| Crystal | Case | Method | Remark | Result |
|---|---|---|---|---|
| interstitial hydrogen in amorphous indium tin oxide (In:Sn = 5:1) | mean over sites | DD-PBE0 | a learned potential made the glass; leaves out levels buried in the valence band, so may be too shallow | filled Kohn-Sham level of H relative to the conduction band minimum (charge -1) -2.07 eV |
| gaseous PN | name: phosphorus mononitride | binary-encounter-Bethe (BEB) theory on G0W0 levels//ωB97X-D3(BJ) | not checked against measurements | electron-impact ionization rate coefficient (Maxwellian electrons, kT = 2 eV) 8.3e-17 m³/s; electron-impact ionization rate coefficient (Maxwellian electrons, kT = 3 eV) 8.6e-16 m³/s; electron-impact ionization rate coefficient (Maxwellian electrons, kT = 5 eV) 6.3e-15 m³/s; electron-impact ionization rate coefficient (Maxwellian electrons, kT = 10 eV) 3.5e-14 m³/s |
| BCl3 on chlorinated α-Al2O3(0001) (terminal Cl: 5.1 nm⁻², bridging OH: 5.1 nm⁻²) | coverage 0.73 per nm², intact | r2SCAN+rVV10 | - | net Bader charge on the adsorbate 0.00 e; vacuum level shift on adsorption -0.02 eV |
| amorphous In-Ga oxide (In:Ga = 2:1) | O atom (bonded to 2 In and 1 Ga; 1.84 Å from the defect) at interstitial H (charge -1; as a hydroxyl; nearest metals In at 2.6 Å, In at 2.8 Å, In at 2.8 Å, In at 2.8 Å and Ga at 2.8 Å) | HSE06 on r2SCAN geometries | such values missed their lab check; a learned potential made the glass; metals trap two of the electrons, and in HSE06 such forms are almost never as stable as charge +1; includes a lasting rearrangement of the glass | quadrupole coupling C_Q of ¹⁷O 4.12 MHz |
| CH2CH2I(ads) → C2H4(ads) + I(ads) on the Co(0001) surface | - | harmonic transition-state theory on RPBE//rev-vdW-DF2 | no saddle, as the path falls straight to the products; a reactant or product has no intact minimum | log10 of the backward rate constant in s⁻¹ (300 °C, per site at unit coverages) -7.8 |
| OH-terminated amorphous SiO2 (4.1 OH nm⁻²) | C atom (in a molecule with no bond to the surface; bonded to 3 H and N; one of 4 alike) of intact adsorbed Zr(NEtMe)4, coverage 0.69 per nm² | r2SCAN ΔSCF on r2SCAN+rVV10 geometries | not checked against measurements; one small patch, and a learned potential made the glass; the surface is metastable, as it has a lower form; at best metastable, as a reacted form is lower | core-level C 1s binding-energy shift (relative to C bonded to 3 H and N in gaseous Zr(NEtMe)4, a mean over 4 such atoms) 0.26 eV; initial-state part of the C 1s shift (relative to C bonded to 3 H and N in gaseous Zr(NEtMe)4, a mean over 4 such atoms) 0.79 eV; final-state (screening) part of the C 1s shift (relative to C bonded to 3 H and N in gaseous Zr(NEtMe)4, a mean over 4 such atoms) -0.53 eV |
| InGaZnO4 in a low-density amorphous state at 5.53 g/cm³ | In atom (bonded to 4 O; 2.84 Å from the defect) at an O vacancy holding one H (charge -1; as H on metal; the missing O was bonded to 3 In and 1 Zn; nearest metals Zn at 2.1 Å, In at 2.3 Å, In at 2.5 Å, In at 2.5 Å and In at 2.8 Å) | LAK on r2SCAN geometries | such values missed their lab check, which had only other elements; a learned potential made the glass; it may ionize in a larger cell; metals trap two of the electrons, and in HSE06 such forms are almost never as stable as charge +1; the sign means little, as η is near 1 | quadrupole coupling C_Q of ¹¹⁵In 114 MHz |
| WCl5I + HI → WCl4I2 + HCl (gas-phase protonolysis) | - | transition-state theory with Eckart tunneling on ωB97M-V//ωB97X-D3(BJ) | this method missed its lab check on rates | log10 of the reaction probability per collision (100 °C, high-pressure limit) -19.8; log10 of the reaction probability per collision (200 °C, high-pressure limit) -16.5; log10 of the reaction probability per collision (300 °C, high-pressure limit) -14.2; log10 of the reaction probability per collision (400 °C, high-pressure limit) -12.7 |
| cubic zinc-blende Zn0.67Mg0.33O with Hf substituted on 4.17% of the cation sites and 4.17% of the cation sites left vacant for charge compensation | stress-free, one quasi-random Zn28Mg16Hf2O48 cell | LDA | not checked against measurements | lattice constant a 4.496 Å |
| acetic acid attack in water that cleaves the Ga–N bond of a Ga(OH)2(H2O)-NHGa(OH)2(H2O) cluster used to model GaN | 3 further explicit waters, etchant at 1 mol/L, a path on which the metal first binds the new group | LC-ωPBE-D3(BJ)/SMD//B3LYP-D4 | this method missed its lab check; the change with temperature is unreliable; the metal has fewer neighbors than in many solids, so may react far more easily than its film; the metal may hold too few waters; ωB97M-V's barriers on metals are below measured ones; forms with a further bridge, which can be much lower, were left out | log10 of the Eyring rate per bond in s⁻¹ (80 °C, 1 mol/L of etchant) 4.0 |
| the aqueous cleavage of the Si-O bond of SiF3-OSiH3 (a cluster model of SiO2) by H2SO4 | 3 further explicit waters, etchant at 1 mol/L, its parts already together, associative path | PBE0-D3(BJ)/SMD//B3LYP-D4 | this method missed its lab check | Gibbs energy of the first transition state relative to the separated reactants (Si-O forms, 25 °C) 45.4 kJ/mol; Gibbs energy of the first intermediate relative to the separated reactants (adduct, 25 °C) 39.6 kJ/mol |
| cuprite dicopper oxide | H interstitial complexed with an O-site vacancy (H_{i}–V_{O}), charge -1, C2v symmetry, local vibrational mode: the 2nd highest of 2 | r²SCAN | - | harmonic wavenumber 995 cm-1; harmonic wavenumber (72-site cell, one k-point) 1048 cm-1; harmonic wavenumber (D in place of the defect's H) 714 cm-1 |
| Al(N(CH3)2)2 adsorbed on Al/Co-terminated CoAl(110) precovered with 14.3 Al per nm² | 0.91 nm² cell | RPBE//rev-vdW-DF2 | the same calculation in rev-vdW-DF2 missed its lab check on clean surfaces | formation energy (against Al(s), CH4(g), NH3(g) and H2(g)) 2.56 eV; change in adsorption energy from the clean surface (positive if weaker) -0.78 eV |
| bare rutile SnO2(110) | ordered monolayer of the thiol C11H24OS (R-SH → RS* + H*, R = 11-hydroxyundecyl, H* on a surface anion), 2.33 molecules per nm², 1 per cell | rev-vdW-DF2 | sensitive to the slab's thickness | number of gauche bonds in the tails 0 per cell; mean number of bonds to the surface 1 per molecule; bond length from the molecule's S to the surface's Sn 2.51 Å |
| beta-gallia | S replacing O (S_{O}), on the O site with 3 Ga neighbours at a mean 1.91 Å, net spin 1 μB at charge +1 and 0 μB at charge 0 | r²SCAN | one charge is never the lowest (negative U); such values missed their lab check | effective phonon energy (charge +1, along the +1/0 configuration coordinate) 26 meV; relaxation energy (charge 0, from the geometry of charge +1) 0.85 eV; Huang Rhys factor (charge 0, from the geometry of charge +1) 22; effective phonon energy (charge 0, along the +1/0 configuration coordinate) 30 meV; emission width at 0 K (electron capture at charge +1) 0.48 eV |
| zircon-type hafnium orthosilicate | He interstitial (He_{i}), in the lowest form on its migration path | HSE | not checked against measurements | relaxation volume (charge 0) 2.5 Å³ |